Computed values

At the r²SCAN+rVV10 level, C11H21AuCl4N2 (Cmc2_1) shows an EFG tensor eigenvalue Vzz for Au of 7.94 ×10²¹ V/m², an EFG asymmetry parameter η at the Au site of 0.06, an absolute value of the nuclear quadrupole coupling constant of gold of 105 MHz and a highest-frequency Au NQR line of 52.5 MHz.
According to DFT-r2SCAN, the Cr-Ni-Pt compound CrNi2Pt (I-4m2) has an EFG tensor eigenvalue Vzz for Pt of -0.85 ×10²¹ V/m² and an EFG asymmetry parameter η at the Pt site of 0.03.
According to r²SCAN+rVV10, the Sr-Co-Ir compound Sr2CoIr (R3m) has an EFG tensor eigenvalue Vzz for Ir of 2.69 ×10²¹ V/m² and an EFG asymmetry parameter η at the Ir site of 0.00.
At the DFT-r2SCAN level, Rh2Pt3Sn (Fddd) shows an EFG tensor eigenvalue Vzz for Rh of 2.26 ×10²¹ V/m².
According to DFT-r2SCAN, lithium strontium iridium oxide (LiSr3IrO6) (C2/c) has an EFG tensor eigenvalue Vzz for Ir of 23.5 ×10²¹ V/m² and an EFG asymmetry parameter η at the Ir site of 0.25.
At the DFT-r2SCAN level, scandium osmium hydride (ScOsH5) (Cmcm) shows an EFG tensor eigenvalue Vzz for Os of 30.4 ×10²¹ V/m², an EFG asymmetry parameter η at the Os site of 0.05, an absolute value of the nuclear quadrupole coupling constant of osmium of 632 MHz and a highest-frequency Os NQR line of 316 MHz.
At the DFT-r2SCAN level, the Ta-Ni-Ir compound TaNiIr2 (P4/mmm) shows an EFG tensor eigenvalue Vzz for Ir of 14.4 ×10²¹ V/m², an EFG asymmetry parameter η at the Ir site of 0.23, an absolute value of the nuclear quadrupole coupling constant of iridium of 284 MHz and a highest-frequency Ir NQR line of 143 MHz.
At the r²SCAN+rVV10 level, Ir2Y6Te3Se (C2/m) shows an EFG tensor eigenvalue Vzz for Ir of 11.3 ×10²¹ V/m², an EFG asymmetry parameter η at the Ir site of 0.61, an absolute value of the nuclear quadrupole coupling constant of iridium of 222 MHz and a highest-frequency Ir NQR line of 118 MHz.
According to r²SCAN+U, mercury cobalt plutonium oxide (HgCoPu2O8) (Cmmm) has an EFG tensor eigenvalue Vzz for Hg of -51.8 ×10²¹ V/m², an EFG asymmetry parameter η at the Hg site of 0.09, an absolute value of the nuclear quadrupole coupling constant of mercury of 485 MHz and a highest-frequency Hg NQR line of 243 MHz.
At the DFT-r2SCAN level, palladium gold oxide (Pd2AuO4) (I4_1/a) shows an EFG tensor eigenvalue Vzz for Au of 2.86 ×10²¹ V/m², an EFG asymmetry parameter η at the Au site of 0.00, an absolute value of the nuclear quadrupole coupling constant of gold of 37.8 MHz and a highest-frequency Au NQR line of 18.9 MHz.
According to DFT-r2SCAN, Sr2Cu3AuAl4 (P-4m2) has an EFG tensor eigenvalue Vzz for Au of 2.25 ×10²¹ V/m² and an EFG asymmetry parameter η at the Au site of 0.00.
According to DFT-r2SCAN, the La-Pt-Cu-Ga compound LaPtCuGa2 (P4/nmm) has an EFG tensor eigenvalue Vzz for Pt of -4.14 ×10²¹ V/m² and an EFG asymmetry parameter η at the Pt site of 0.00.
At the DFT-r2SCAN level, the Ti-Pt-Al compound Ti3Pt3Al2 (P6_3/mcm) shows an EFG tensor eigenvalue Vzz for Pt of -7.31 ×10²¹ V/m² and an EFG asymmetry parameter η at the Pt site of 0.04.
At the DFT-r2SCAN level, Zn3AuPtNiZr3 (P-6) shows an EFG tensor eigenvalue Vzz for Pt of 39.7 ×10²¹ V/m², an EFG asymmetry parameter η at the Pt site of 0.00, an EFG tensor eigenvalue Vzz for Au of 17.6 ×10²¹ V/m² and an EFG asymmetry parameter η at the Au site of 0.00.
At the DFT-r2SCAN level, BaCaAu2Ge2 (P-3m1) shows an EFG tensor eigenvalue Vzz for Au of 27.8 ×10²¹ V/m², an EFG asymmetry parameter η at the Au site of 0.00, an absolute value of the nuclear quadrupole coupling constant of gold of 368 MHz and a highest-frequency Au NQR line of 184 MHz.
At the DFT-r2SCAN level, the Tb-Pt-In compound TbPt4In (F-43m) shows an EFG tensor eigenvalue Vzz for Pt of -31.0 ×10²¹ V/m² and an EFG asymmetry parameter η at the Pt site of 0.00.
At the DFT-r2SCAN level, the Y-Pd-Pt-Ga compound YPdPt2Ga2 (P-3m1) shows an EFG tensor eigenvalue Vzz for Pt of 16.0 ×10²¹ V/m² and an EFG asymmetry parameter η at the Pt site of 0.00.
At the DFT-r2SCAN level, the Ca-Y-Cu-Au compound CaYCuAu (Amm2) shows an EFG tensor eigenvalue Vzz for Au of 16.6 ×10²¹ V/m² and an EFG asymmetry parameter η at the Au site of 0.00.
According to r²SCAN+rVV10, Ba8RhPt3 (R-3m) has an EFG tensor eigenvalue Vzz for Pt of -4.91 ×10²¹ V/m² and an EFG asymmetry parameter η at the Pt site of 0.09.
At the DFT-r2SCAN level, the V-Mn-Ir compound V5Mn4Ir (P4/mmm) shows an EFG tensor eigenvalue Vzz for Ir of -2.19 ×10²¹ V/m², an EFG asymmetry parameter η at the Ir site of 0.00, an absolute value of the nuclear quadrupole coupling constant of iridium of 43.2 MHz and a highest-frequency Ir NQR line of 21.6 MHz.
According to r²SCAN+rVV10, the Ba-Rh-Zn compound Ba2RhZn (P6_3/mmc) has an EFG tensor eigenvalue Vzz for Zn of 7.88 ×10²¹ V/m², an absolute value of the nuclear quadrupole coupling constant of zinc of 23.3 MHz and a highest-frequency Zn NQR line of 6.98 MHz.
At the DFT-r2SCAN level, ytterbium osmium silicide (YbOs2Si2) (I4/mmm) shows an EFG tensor eigenvalue Vzz for Os of 22.7 ×10²¹ V/m², an EFG asymmetry parameter η at the Os site of 0.02, an absolute value of the nuclear quadrupole coupling constant of osmium of 472 MHz and a highest-frequency Os NQR line of 236 MHz.
According to DFT-r2SCAN, BaIrIn (C2/m) has an EFG tensor eigenvalue Vzz for Ir of 16.6 ×10²¹ V/m² and an EFG asymmetry parameter η at the Ir site of 0.35.
According to DFT-r2SCAN, the Ca-Ag-Au compound Ca2Ag2Au (C2/m) has an EFG tensor eigenvalue Vzz for Au of -14.7 ×10²¹ V/m², an EFG asymmetry parameter η at the Au site of 0.78, an absolute value of the nuclear quadrupole coupling constant of gold of 194 MHz and a highest-frequency Au NQR line of 106 MHz.